Computed values

We ran HSE06 hybrid DFT on BaMgCr2O8 (space group P-3m1) and found that its calculated band gap is 3.99 eV.
When Rb2Pb(CO3)2 (space group R-3m) is calculated with HSE06 hybrid DFT, the calculated band gap is 4.93 eV.
We ran HSE06 hybrid DFT on the potassium strontium platinum oxide K3Sr2PtO6 (space group C2/m, monoclinic) and found that its calculated band gap is 1.27 eV.
When C7H7NO6Sr (space group P-1) is calculated with HSE06 hybrid DFT, the calculated band gap is 4.77 eV.
We ran HSE06 hybrid DFT on ErH2I4Tm (space group P-6m2, hexagonal) (remark: 4f levels left out) and found that its calculated band gap is 3.67 eV.
We ran r2SCAN meta-GGA on the palladium platinum antimonide Pd3PtSb (space group C2/m, monoclinic) and found that its calculated band gap is 0.00 eV.
We ran HSE06 hybrid DFT on the potassium scandium uranium sulfide K4Sc3US8 (space group R-3m, rhombohedral) and found that its calculated band gap is 0.46 eV.
We ran HSE06 hybrid DFT on manganese orthotitanate (space group P4_322, tetragonal) and found that its calculated band gap is 2.77 eV.
When C16H16ClNO4 (space group Cc) is calculated with HSE06 hybrid DFT, the calculated band gap is 3.97 eV.
When SrPt5Si3 (space group Cmcm) is calculated with HSE06 hybrid DFT, the calculated band gap is 0.00 eV.
We ran HSE06 hybrid DFT on Li3MnCr2S6 (space group C2/m) and found that its calculated band gap is 0.78 eV.
We ran HSE06 hybrid DFT on AgHfRbS2Se (space group P2_1/m, monoclinic) and found that its calculated band gap is 1.80 eV.
When Co3Ir (space group P-6m2) is calculated with r2SCAN meta-GGA, the calculated band gap is 0.00 eV.
We ran HSE06 hybrid DFT on Cs2Li2Se4Si (space group P-1, triclinic) and found that its calculated band gap is 3.32 eV.
When the La-Ru-In compound La3RuIn (space group P-1, triclinic) is calculated with r2SCAN meta-GGA, the calculated band gap is 0.00 eV.
When Mn2Cr(PO4)3 (space group C2/c) is calculated with HSE06 hybrid DFT, the calculated band gap is 2.55 eV.